Simulation summary

crystal, symmetry, system, theory, remark, substitution energy E_sub [eV]
Sc2InAlO6, R3, "Ge substituting for Al, 1 in 4", PET-OMat-S (machine-learned potential), -, 4.18
Al₄As₆GaIn, P2, "Sn atom occupying an As lattice site (next to 4 Al), 1/12 substitution", SevenNet-0 (machine-learned potential), -, 1.43
MoNiSi, F4̄3m, "Pd atom occupying a Ni lattice site, 1/8 substitution", DFT (PBE), doubtful, 0.21
Mo2Se3Te, P3m1, "Sb substituting for Mo (next to 3 Se and 3 Te), 1 in 8", PET-OMat-S+D3(BJ) (machine-learned potential), -, 3.68
C₂CaCdO₆, R3̄, "Si atom occupying a C lattice site, 1/8 substitution", SevenNet-0 (machine-learned potential), -, -2.03
Ti2CrN3, P-3m1, "Sn substituting for Cr, 1 in 4", PET-OMat-S (machine-learned potential), -, 3.62
ordered Si₁.₅Ge₀.₅C, P2₁, "P atom occupying a C lattice site (site 1 of 2), 1/8 substitution", PET-OMat-S (machine-learned potential), -, 0.19
Sc2Ge2Te5, P-3m1, "Sb substituting for Te (next to 6 Ge), 1 in 20", rev-vdW-DF2, doubtful, 0.63
Pt3S2Se4, P3m1, "Sb substituting for S (site 1 of 2), 1 in 8", DFT (r2SCAN), doubtful: it includes the strain energy of another functional's geometry, 0.37
GeN₆Si₂Zn₃, P31m, "In atom occupying a Si lattice site, 1/6 substitution", PET-OMat-S (machine-learned potential), -, 2.56
Al₂CoRu, Fm3̄m, "Zn atom occupying a Ru lattice site, 1/8 substitution", WC, doubtful: it includes the strain energy of another functional's geometry, 0.98
CuPt-ordered In₀.₅Al₀.₅P, R3m, "Sn atom occupying an In lattice site, 1/7 substitution", DFT (r2SCAN), doubtful: it includes the strain energy of another functional's geometry, 1.57
rock-salt CsF, Fm3̄m, "Rb atom occupying a Cs lattice site, 1/16 substitution", PET-OMat-S (machine-learned potential), -, 0.03
PdAu, R-3m, "Pt substituting for Au, under -0.5% of biaxial strain in the (0001) plane ({111} on the underlying cubic axes), 1 in 16", PET-OMat-S (machine-learned potential), -, 0.26
ordered In₀.₄Ga₀.₂Al₀.₄N, R3m, "O atom occupying a N lattice site (next to 3 Ga and 1 In), 1/15 substitution", DFT (LDA), doubtful: it includes the strain energy of another functional's geometry, -1.16
L11 PdPt, -, "Pb atom occupying a Pt lattice site, 1/16 substitution", DFT (r2SCAN), doubtful: it includes the strain energy of another functional's geometry, -0.35